* SrGaP [P3m1]: PET-OMat-S+D3(BJ) (machine-learned potential) formation energy -0.73 eV/atom
* titanite-type CaAlTaO5: r2SCAN formation energy -3.32 eV/atom
* Ni3PdSi8 [Pm-3m]: HSE06 volume 13.7 Å³/atom
* Nb4W [I4/m], +1.5% biaxial strain in the (001) plane: PBEsol lattice constant c 3.275 Å, density 10.69 g/cm³, mean distance to the nearest neighbour 2.772 Å, shortest distance from Nb to its first shell of neighbours 2.762 Å, longest distance from Nb to its first shell of neighbours 3.320 Å, strain normal to the (001) plane -1.857 %
* IrAlCu6 [P4/mmm]: r2SCAN resistivity from phonons at 300 K (in the basal plane) 6.960 μΩ cm, resistivity from phonons at 300 K (along c) 8.751 μΩ cm, electron-phonon coupling constant λ 0.151, electrons' mean free path at 300 K 20.58 nm
* Li2BaTiO4 [I-42m], +1.5% uniaxial strain along [001], other dimensions held: r2SCAN (remark: without LO-TO splitting) highest zone-center phonon frequency 723 cm-1
* Ca4Pt2FeNiN2 [I4/mmm]: r2SCAN density 6.558 g/cm³, mean distance to the nearest neighbour 2.316 Å, lattice constant a 7.013 Å, lattice constant c 7.136 Å, mean distance from Ni to its 2 nearest neighbours 1.783 Å, mean distance from Fe to its 2 nearest neighbours 1.785 Å
* BaCdIn3 [I-4m2], -2% uniaxial strain along [100]: PBEsol lowest optical phonon at the zone centre (negative if imaginary) 31.07 cm⁻¹
* ZrRuRhZn [Pmmm]: SevenNet-l3i5 (machine-learned potential) formation energy -0.57 eV/atom
* ordered Hg0.5Zn0.5Te [Pmc21]: PBEsol (remark: doubtful: the gap is so narrow that the bands may be crossed or inverted) calculated band gap 0.12 eV
* Mg2HfZn3 [P4/mmm]: MS2 density of states within about 0.2 eV of the Fermi level 0.371 states/eV per atom
* TiVMoPt [F-43m]: SG4 density of states within about 0.2 eV of the Fermi level 1.098 states/eV per atom, mean Fermi velocity 2.457 10⁵ m/s, shear modulus (Hill average) 95.96 GPa, Young's modulus (Hill average) 252.8 GPa, elastic constant C11 363.6 GPa, elastic constant C12 164.6 GPa
* Cs3KRb2Au3Cl3 [Cm]: PBEsol volume 39.4 Å³/atom
* Ca3MgF8 [Immm]: PBEsol formation energy -3.78 eV/atom
* Ba2CoGa [R3m]: r2SCAN volume 35.6 Å³/atom
* Sc3ZrCu2 [P4/mmm], +2.4% biaxial strain in the (001) plane, other dimensions held: r2SCAN (remark: without LO-TO splitting) highest zone-center phonon frequency 211 cm-1